Simulation summary

crystal, space group, system, method, remark, result
tungsten, "Im-3m, no. 229", "Ru randomly substituted for W, 12.0 for every 100 atomic sites of the perfect crystal", DFT-PBEsol, -, mass per unit volume 18.9 g cm⁻³; volume change relative to the perfect crystal with the same number of lattice sites (uncertainty at least 0.5 percentage points) -1.4 %
monoclinic HfO2, P21/c, "Mg on Hf's site next to Ta on Hf's site, charge -2, spin 1/2, about C1 symmetry, nucleus: Hf with 7 O at 2.05 to 2.24 Å, 3.43 Å from the atom with the most spin", DD-PBE0 on HSE06 geometries, -, local spin population from Voronoi analysis 0.008 electrons
H-terminated Si(001)-(2×1) except at the reaction site, -, "reaction PH2C(CH3)3(g) → PH2* + C(CH3)3* (dissociative adsorption) at the two atoms of one dimer (bare Si and bare Si), in-plane supercell area 2.36 nm²", HSE06-D3(BJ)//r2SCAN+rVV10, not checked against measurements, E_ads of the unreacted molecule (negative = bound) -1.83 eV; ΔE_rxn from the separated reactants to the product -2.95 eV
(CH3)2NNH2 adsorbed on Mo(110) precovered with 2.7 CH2CHCH2 per nm², -, 1.12 nm² cell, RPBE//rev-vdW-DF2, the same calculation in rev-vdW-DF2 missed its lab check on clean surfaces, E_ad (negative = bound) 0.04 eV; weakening of adsorption relative to the clean surface (positive if weaker) 0.65 eV
Re(0001) with 8.6 F per nm² on its terrace, -, "etch step *ReF4 + *F → ReF5(g) (the Re is an adatom, and takes F from the terrace), 1.05 nm² cell", RPBE//r2SCAN+rVV10, not checked against measurements; the reference surface relaxed to a lower form; the surface rearranged as it relaxed, surface reaction energy before product desorption 0.09 eV
amorphous 3:2:1 indium-gallium-zinc oxide, -, "In atom (bonded to 6 O; 2.55 Å from the defect) at interstitial H (charge +1; as a hydroxyl; nearest metals Ga at 2.4 Å, In at 2.6 Å, Ga at 2.7 Å, Ga at 2.7 Å and In at 3.2 Å)", DFT-r2SCAN, "such values missed their lab check, which had only other elements; a learned potential made the glass; the sign means little, as η is near 1", ¹¹⁵In nuclear quadrupole coupling constant (C_Q) 226 MHz; η_Q 0.97
ordered Hf0.5Zr0.5O2, "Pc, no. 7", "scandium on the hafnium site, polar orthorhombic phase, Hf and Zr in alternate (001) planes, charge 0, spin 1/2, about C1 symmetry, nucleus: O with 2 Zr at 2.04 to 2.14 Å and 1 Hf at 2.15 Å, 2.77 Å from the atom with the most spin", DD-PBE0 on HSE06 geometries, "a lower, rearranged state exists", isotropic ¹⁷O hyperfine constant A_iso -4.76 MHz; A_dip(¹⁷O) (A∥ = A_iso + 2A_dip) -4.54 MHz; electric quadrupole interaction constant eQV_zz/h of O-17 2.17 MHz; local spin population from Voronoi analysis 0.024 electrons
4H-silicon carbide, "P6_3mc, no. 186", "technetium on the silicon site, 4H polytype, charge -1, on the Si site with 4 C at 1.89 to 1.90 Å, atom: Si with 4 C at 1.83 to 1.90 Å, 3.1 Å from the defect", DFT-r2SCAN, -, ground-state Bader charge of Si 2.74 e; change in Si Bader charge relative to the perfect crystal 0.00 e
CH3CH2I on acac-precovered Ir(111) (3.1 acac/nm²), -, "1.61 nm² cell, acac: acetylacetonate", r2SCAN+rVV10//rev-vdW-DF2, the same calculation in rev-vdW-DF2 missed its lab check on clean surfaces; the layer has a lower arrangement that the search missed; the search may have missed a lower arrangement of the layer, E_ad (negative = bound) -0.42 eV
monoclinic HfO2(010) between TiN(001) electrodes with 3.7 more O per nm², -, N atom (bonded to 5 Ti at 2.05 to 2.10 Å; 2.2 Å from the defect's centre; 4.2 Å into the electrode from the electrode's outer plane) at a Ti vacancy (4.2 Å into the electrode from the electrode's outer plane) in a stack, LAK ΔSCF on r2SCAN geometries, atoms' shifts narrowly missed their lab check; one small model of the interface, N 1s chemical shift relative to the same atom in the absence of the defect -0.61 eV
hafnium silicate, "I4_1/amd, no. 141", "aluminum on the silicon site adjacent to fluorine on the oxygen site, lowest formation energy configuration for each q", DFT-HSE06, not checked against measurements, minimum principal component of the elastic dipole tensor for q = 0 (positive = expansive) 2.2 eV; second-largest principal component of the elastic dipole tensor for charge state 0 (positive if the defect expands the lattice) 6.4 eV; largest eigenvalue of the defect force-dipole tensor at charge 0 (positive when the defect expands the lattice) 12.2 eV
(101) surface of α-cristobalite SiO2 with 4.9 Q³ silanols per nm², -, "reaction O-BEt2* + NH3 → O-BEt(NH2)* + C2H6 (co-reactant's ligand exchange; following O-H* + BEt3 → O-BEt2* + C2H6; the grafted B is bonded to one O of the surface), A_cell = 1.63 nm²", HSE06-D3(BJ)//r2SCAN+rVV10 with a ωB97M-V cluster correction, r2SCAN+rVV10 missed its lab check on barriers, "E_act (adsorbed reactants → TS) 1.65 eV; ΔE‡ relative to separated reactants 0.80 eV; E_a,rev (from adsorbed products) 1.96 eV"
wurtzite aluminum nitride, "P6_3mc, no. 186", "germanium on the aluminum site adjacent to a hydrogen interstitial, charge -1, spin 1/2, about Cs symmetry, nucleus: N with 3 Al at 1.84 Å, 2.3 Å from the atom with the most spin", r2SCAN on HSE06 geometries, this charge is never the stable one, ¹⁴N quadrupole coupling constant e²qQ/h 0.83 MHz; local spin population from Voronoi analysis 0.171 electrons
bulk AlN (P63mc) in which bismuth occupies 2.78% of the nitrogen positions (impurity density 1.3×10²¹ cm⁻³), -, "periodic neutral impurities, r2SCAN lattice of the undoped host, spin-orbit coupling neglected", DFT-r2SCAN, the same calculation in HSE06 missed its lab check; other states lie between the host-like edges, theoretical ΔE_g on doping (host-like band edges) 0.051 eV
zinc-blende InP, F-43m, "C on P's site next to P on In's site, charge +1, atom: C with 1 P at 1.78 Å and 3 In at 2.36 Å, part of the defect", PBEsol ΔSCF on r2SCAN geometries, such values missed their lab check; one k-point can split like atoms by about 0.3 eV, C 1s XPS chemical shift vs. C on the P site (q = -1) 1.22 eV
diffusion of the pair of substitutional P and a vacancy on Si sites along the Σ11 (113)[1-10] symmetric tilt grain boundary in fluorite CoSi2, -, -, DFT-PBEsol, not checked against measurements; a lower path may exist, "activation energy for migration along [1-10] 1.90 eV; activation energy for migration along [33-2] 2.87 eV; migration barrier along the easiest direction, referenced to bulk 0.02 eV; migration barrier in the easiest direction minus the bulk's, plus the segregation energy -1.57 eV"